DFT results

* amorphous Ge33Se61Te6: r2SCAN with HSE06's shift (remark: a learned potential made the glass; this method failed a lab check: Tauc gap, between like materials) theoretical E_Tauc 1.373 eV
* amorphous Si74Ca26 oxynitride with 35% N: r2SCAN with HSE06's shift (remark: a learned potential made the glass) theoretical E_Tauc 5.557 eV, index of refraction at 633 nm 1.724